PBE+D3(BJ) run on NbWS2Se2 in Cm, monoclinic, two-dimensional (2D) nanosheet, 1 monolayer finished: near-Fermi-level density of states (DOS, window half-width ≈ 0.2 eV) = 0.536 states/eV per atom
DFT (LDA) run on CuCl (cuprous chloride) in P4_2/ncm, tetragonal, two-dimensional (2D) nanosheet, layer count 2 finished: CBM depth below vacuum = 3.84 eV
hybrid DFT (HSE06) run on ordered SnS0.5Te0.5(010) surface in Cm, monoclinic, 6.4 Å thick layer (remark: doubtful: the step to a band edge, which was taken from another method's bands, may not hold here) finished: calculated energy gap = 0.45 eV
HSE06@PBE run on 1T-hafnium diselenide in P-3m1, trigonal, two-dimensional (2D) nanosheet, layer count 2 finished: ionization energy = 5.87 eV
DFT-PBEsol run on MoSSe in P-3m1, trigonal, two-dimensional (2D) nanosheet, 1 monolayer (remark: doubtful: it includes the strain energy of another functional's geometry) finished: formation energy = -0.83 eV per atom
DFT (LDA) run on ordered InTe0.5Se0.5 in Cm, monoclinic, two-dimensional (2D) nanosheet, 1 monolayer finished: ionization energy = 5.60 eV
hybrid DFT (HSE06) run on Cd2HgF6 in P-3m1, Cu substituting for Cd, 1 in 8 finished: calculated largest spacing between adjacent energy levels near the Fermi level = 3.747 eV, calculated E_gap (HOMO-LUMO) = 3.747 eV, total magnetic moment per cell = 1 μB, largest atomic spin magnetic moment = 0.848 μB
DFT-PBE run on Ge7C in P-3m1, trigonal, neutral Ge interstitial (Ge_{i}), 48-atom cell, Ge-rich growth conditions (remark: doubtful: it includes the strain energy of another functional's geometry) finished: E_form = -0.10 eV
PBE+D3(BJ) run on HfSeTe in P3m1, trigonal, two-dimensional (2D) nanosheet, layer count 4 finished: calculated energy gap = 0.00 eV
PBE+D3(BJ) run on WMoTe4 in P21/m finished: lattice parameter a = 6.302 Å, cell parameter along the b axis = 3.482 Å, c-axis lattice parameter = 13.40 Å
DFT-PBEsol run on BeGePAs(11-20) surface in R3m, rhombohedral, 7.5 Å thick layer finished: γ_surf = 0.89 J/m2
DFT-PBE run on C54 titanium disilicide(010) surface, 4.1 Å thick layer finished: γ_surf = 1.90 J/m2